single Ni adatom on the Pd(111) surface | transition-state theory on RPBE with PBEsol's prefactor (remark: the same calculation in r2SCAN+rVV10 missed its lab check on barriers; the slab's magnetism may be an artefact) | single-path hopping rate in the most favorable direction at 25 °C 1.6e+10 s⁻¹ | single-path hopping rate in the most favorable direction at 100 °C 4.4e+10 s⁻¹
single Mg adatom on the Pt(111) surface | transition-state theory on RPBE with r2SCAN+rVV10's prefactor (remark: the same calculation in r2SCAN+rVV10 missed its lab check on barriers; only a scale, as the barrier is under 3 kT) | single-path hopping rate in the most favorable direction at 250 °C 2.1e+11 s⁻¹ | single-path hopping rate in the most favorable direction at 400 °C 4e+11 s⁻¹
individual gold atom adsorbed on the (111) surface of copper under an equibiaxial compressive strain of 1.5% | transition-state theory on RPBE with r2SCAN+rVV10's prefactor (remark: not checked against measurements; only a scale, as the barrier is under 3 kT) | single-path hopping rate in the most favorable direction at 25 °C 1.4e+11 s⁻¹ | single-path hopping rate in the most favorable direction at 100 °C 2.2e+11 s⁻¹ | single-path hopping rate in the most favorable direction at 250 °C 3.5e+11 s⁻¹ | single-path hopping rate in the most favorable direction at 400 °C 4.5e+11 s⁻¹
individual Al atom on an uncovered InAs(110) substrate | transition-state theory on PBEsol with r2SCAN+rVV10's prefactor (remark: the same calculation in r2SCAN+rVV10 missed its lab check on barriers; the adatom is metastable, as it's lower once it enters or rearranges the surface) | single-path hopping rate in the most favorable direction at 25 °C 5300 s⁻¹ | single-path hopping rate in the most favorable direction at 100 °C 340000 s⁻¹ | single-path hopping rate in the most favorable direction at 250 °C 3.9e+07 s⁻¹ | single-path hopping rate in the most favorable direction at 400 °C 5.4e+08 s⁻¹
single F adatom on the Ir(100) surface | transition-state theory on RPBE with r2SCAN+rVV10's prefactor (remark: the same calculation in r2SCAN+rVV10 missed its lab check on barriers; only a scale, as the barrier is under 3 kT) | single-path hopping rate in the most favorable direction at 250 °C 4.6e+11 s⁻¹ | single-path hopping rate in the most favorable direction at 400 °C 9e+11 s⁻¹
a single Sn adatom on Mg(0001) | transition-state theory on r2SCAN+rVV10 (remark: this method missed its lab check on barriers; the prefactor is assumed, and may be tenfold off; only a scale, as the barrier is under 3 kT) | single-path hopping rate in the most favorable direction at 25 °C 1.1e+12 s⁻¹ | single-path hopping rate in the most favorable direction at 100 °C 2e+12 s⁻¹ | single-path hopping rate in the most favorable direction at 250 °C 4.1e+12 s⁻¹ | single-path hopping rate in the most favorable direction at 400 °C 6.6e+12 s⁻¹
single Mg adatom on the Al(110) surface | transition-state theory on r2SCAN+rVV10 (remark: this method missed its lab check on barriers) | single-path hopping rate in the most favorable direction at 25 °C 7e+06 s⁻¹ | single-path hopping rate in the most favorable direction at 100 °C 1e+08 s⁻¹ | single-path hopping rate in the most favorable direction at 250 °C 2e+09 s⁻¹ | single-path hopping rate in the most favorable direction at 400 °C 1.1e+10 s⁻¹
a single Fe adatom on W(110) | transition-state theory on RPBE with r2SCAN+rVV10's prefactor (remark: the same calculation in r2SCAN+rVV10 missed its lab check on barriers) | single-path hopping rate in the most favorable direction at 25 °C 5100 s⁻¹ | single-path hopping rate in the most favorable direction at 100 °C 260000 s⁻¹ | single-path hopping rate in the most favorable direction at 250 °C 2.3e+07 s⁻¹ | single-path hopping rate in the most favorable direction at 400 °C 2.7e+08 s⁻¹
a single Ag adatom on bare WC(0001), ending in W | transition-state theory on rev-vdW-DF2 with r2SCAN+rVV10's prefactor (remark: the same calculation in r2SCAN+rVV10 missed its lab check on barriers; only a scale, as the barrier is under 3 kT) | single-path hopping rate in the most favorable direction at 400 °C 1.2e+11 s⁻¹
single Sn adatom on fully H-passivated 4H-SiC(0001), one H on every outermost Si atom | transition-state theory on PBEsol with r2SCAN+rVV10's prefactor (remark: the same calculation in r2SCAN+rVV10 missed its lab check on barriers; only a scale, as the barrier is under 3 kT) | single-path hopping rate in the most favorable direction at 250 °C 5e+10 s⁻¹ | single-path hopping rate in the most favorable direction at 400 °C 8.5e+10 s⁻¹
single Ni adatom on the Ta(100) surface | transition-state theory on PBEsol with r2SCAN+rVV10's prefactor (remark: the same calculation in r2SCAN+rVV10 missed its lab check on barriers) | single-path hopping rate in the most favorable direction at 25 °C 1.6e-10 s⁻¹ | single-path hopping rate in the most favorable direction at 100 °C 4.9e-06 s⁻¹ | single-path hopping rate in the most favorable direction at 250 °C 0.64 s⁻¹ | single-path hopping rate in the most favorable direction at 400 °C 440 s⁻¹
single Au adatom on the Mo(211) surface | transition-state theory on RPBE with r2SCAN+rVV10's prefactor (remark: the same calculation in r2SCAN+rVV10 missed its lab check on barriers) | single-path hopping rate in the most favorable direction at 25 °C 5.3e+08 s⁻¹ | single-path hopping rate in the most favorable direction at 100 °C 2.3e+09 s⁻¹ | single-path hopping rate in the most favorable direction at 250 °C 1.3e+10 s⁻¹ | single-path hopping rate in the most favorable direction at 400 °C 3.3e+10 s⁻¹
single Os adatom on the Hf(0001) surface | transition-state theory on RPBE with PBEsol's prefactor (remark: the same calculation in r2SCAN+rVV10 missed its lab check on barriers; the slab's magnetism may be an artefact) | single-path hopping rate in the most favorable direction at 25 °C 3.5e+07 s⁻¹ | single-path hopping rate in the most favorable direction at 100 °C 3.4e+08 s⁻¹ | single-path hopping rate in the most favorable direction at 250 °C 4.6e+09 s⁻¹ | single-path hopping rate in the most favorable direction at 400 °C 2e+10 s⁻¹
a single Ge adatom on bare GaN(10-10) | transition-state theory on HSE06//r2SCAN+rVV10 with r2SCAN+rVV10's prefactor (remark: the same calculation in r2SCAN+rVV10 missed its lab check on barriers; the adatom is metastable, as it's lower once it enters or rearranges the surface; assumes that the spin changes freely along the path) | single-path hopping rate in the most favorable direction at 25 °C 380 s⁻¹ | single-path hopping rate in the most favorable direction at 100 °C 40000 s⁻¹ | single-path hopping rate in the most favorable direction at 250 °C 7.9e+06 s⁻¹ | single-path hopping rate in the most favorable direction at 400 °C 1.5e+08 s⁻¹
single Ag adatom on monolayer h-BN under 3% of biaxial tension | transition-state theory on rev-vdW-DF2 (remark: the same calculation in r2SCAN+rVV10 missed its lab check on barriers; the prefactor is assumed, and may be tenfold off; only a scale, as the barrier is under 3 kT) | single-path hopping rate in the most favorable direction at 25 °C 4.9e+12 s⁻¹ | single-path hopping rate in the most favorable direction at 100 °C 6.5e+12 s⁻¹ | single-path hopping rate in the most favorable direction at 250 °C 9.5e+12 s⁻¹ | single-path hopping rate in the most favorable direction at 400 °C 1.3e+13 s⁻¹
isolated Co adatom on clean β-Si3N4(0001) | transition-state theory on rev-vdW-DF2 with r2SCAN+rVV10's prefactor (remark: the same calculation in r2SCAN+rVV10 missed its lab check on barriers; the adatom is metastable, as it's lower once it enters or rearranges the surface; the surface is metastable, as it has a lower form) | single-path hopping rate in the most favorable direction at 25 °C 4.6e-13 s⁻¹ | single-path hopping rate in the most favorable direction at 100 °C 4.8e-08 s⁻¹ | single-path hopping rate in the most favorable direction at 250 °C 0.025 s⁻¹ | single-path hopping rate in the most favorable direction at 400 °C 38 s⁻¹
a single Pt adatom on bare RuAl(110) | transition-state theory on RPBE with rev-vdW-DF2's prefactor (remark: the same calculation in r2SCAN+rVV10 missed its lab check on barriers) | single-path hopping rate in the most favorable direction at 25 °C 3200 s⁻¹ | single-path hopping rate in the most favorable direction at 100 °C 180000 s⁻¹ | single-path hopping rate in the most favorable direction at 250 °C 1.9e+07 s⁻¹ | single-path hopping rate in the most favorable direction at 400 °C 2.5e+08 s⁻¹
isolated Ag adatom on monolayer MoS2 under 3% biaxial tensile strain | transition-state theory on HSE06//r2SCAN+rVV10 with r2SCAN+rVV10's prefactor (remark: the same calculation in r2SCAN+rVV10 missed its lab check on barriers) | single-path hopping rate in the most favorable direction at 25 °C 4.6e+10 s⁻¹
one Zn adatom on adsorbate-free wurtzite ZnO(10-10) | transition-state theory on rev-vdW-DF2 with r2SCAN+rVV10's prefactor (remark: the same calculation in r2SCAN+rVV10 missed its lab check on barriers) | single-path hopping rate in the most favorable direction at 25 °C 4.5e+07 s⁻¹ | single-path hopping rate in the most favorable direction at 100 °C 4.2e+08 s⁻¹ | single-path hopping rate in the most favorable direction at 250 °C 5.4e+09 s⁻¹ | single-path hopping rate in the most favorable direction at 400 °C 2.2e+10 s⁻¹
individual Pt atom on an uncovered TiC(100) substrate | transition-state theory on r2SCAN+rVV10 (remark: this method missed its lab check on barriers) | single-path hopping rate in the most favorable direction at 25 °C 7000 s⁻¹ | single-path hopping rate in the most favorable direction at 100 °C 260000 s⁻¹ | single-path hopping rate in the most favorable direction at 250 °C 1.6e+07 s⁻¹ | single-path hopping rate in the most favorable direction at 400 °C 1.5e+08 s⁻¹
single adatom of W on Ru(0001) with one quarter of its top-layer sites taken by Zr | transition-state theory on RPBE with r2SCAN+rVV10's prefactor (remark: not checked against measurements; the added element's arrangement is assumed) | single-path hopping rate in the most favorable direction at 25 °C 6.6e-27 s⁻¹ | single-path hopping rate in the most favorable direction at 100 °C 4.1e-19 s⁻¹ | single-path hopping rate in the most favorable direction at 250 °C 3.1e-10 s⁻¹ | single-path hopping rate in the most favorable direction at 400 °C 2.6e-05 s⁻¹
a single Au adatom on Au(111) under 3% of biaxial tension | transition-state theory on RPBE with r2SCAN+rVV10's prefactor (remark: not checked against measurements) | single-path hopping rate in the most favorable direction at 25 °C 5.6e+09 s⁻¹ | single-path hopping rate in the most favorable direction at 100 °C 1.8e+10 s⁻¹ | single-path hopping rate in the most favorable direction at 250 °C 6.6e+10 s⁻¹
single Cr adatom on the Re(0001) surface | transition-state theory on RPBE with r2SCAN+rVV10's prefactor (remark: the same calculation in r2SCAN+rVV10 missed its lab check on barriers; functionals disagree on its spin) | single-path hopping rate in the most favorable direction at 25 °C 2.8e+10 s⁻¹ | single-path hopping rate in the most favorable direction at 100 °C 6.6e+10 s⁻¹
a single In adatom on Si(111), with one F on each top Si atom | transition-state theory on rev-vdW-DF2 with r2SCAN+rVV10's prefactor (remark: the same calculation in r2SCAN+rVV10 missed its lab check on barriers; an idealized termination) | single-path hopping rate in the most favorable direction at 25 °C 2.8e+10 s⁻¹